| Crystal | Symmetry | Case | Method | Remark | Result |
|---|---|---|---|---|---|
| ordered Hf₀.₅Zr₀.₅O₂ | #7 | complex of a carbon-on-oxygen substitution and a missing oxygen atom, polar orthorhombic phase, Hf and Zr in alternate (001) planes, charge +3, spin 1/2, on the O site with 1 Hf and 2 Zr at a mean 2.11 Å and the O site with 2 Hf and 1 Zr at a mean 2.11 Å, about C1 symmetry, nucleus: Zr with 6 O at 2.04 to 2.28 Å and 1 C at 2.27 Å, 2.27 Å from the atom with the most spin | r²SCAN on HSE06 geometries | the isotropic part is numerically unsure by about 3 MHz; the isotropic part lacks core polarization; in a test radical the isotropic part was over 25% off the all-electron value | ⁹¹Zr Fermi contact term A_iso 7.14 MHz |
| amorphous In-Ga-Zn-O (In:Ga:Zn = 1:3:6) | - | O atom (of a hydroxyl; neighbours Ga at 1.86 Å (which has 4 O), Zn at 1.91 Å (4 O); H at 1.005 Å; 1.0 Å from the defect) at interstitial H (charge +1; as a hydroxyl; nearest metals Zn at 2.4 Å, Ga at 2.5 Å, Zn at 2.6 Å, Zn at 2.8 Å and Zn at 2.9 Å) | HSE06 ΔSCF on r²SCAN geometries | a learned potential made the glass; without the cell's charged background, about 0.2 eV higher per unit of positive charge | O 1s XPS binding energy shift vs. the mean over O atoms in the defect-free film 1.44 eV |
| Ge-H oxidation of GeH(GeH₃)F-H (Ge cluster model) by CH3COOOH(aq) | - | with 3 extra water molecules treated explicitly, 1 mol L⁻¹ etchant, oxidation via a multistep mechanism | LC-ωPBE-D3(BJ)/SMD//B3LYP-D4 | this method missed its lab check | Gibbs free energy of the reactant complex relative to the separated reactants at 25 °C 22.6 kJ/mol; free energy of the adduct intermediate relative to the isolated reactants at 25 °C 25.2 kJ/mol; Gibbs energy of the second transition state relative to the separated reactants (Ge-O forms, H-O forms, Ge-H breaks and O-O breaks, 25 °C) 156.2 kJ/mol; Gibbs free energy of the product complex relative to the separated reactants at 25 °C -362.2 kJ/mol |
| HfF4(100) | - | reaction Hf(py)* + pyridine(g) → Hf(py)2* (py = pyridine) at a top Hf atom (originally bonded to 6 F), 1.52 nm² cell | rev-vdW-DF2//r²SCAN+rVV10 | not checked against measurements; a state may be metastable | ΔE_uptake of the ligand -0.88 eV |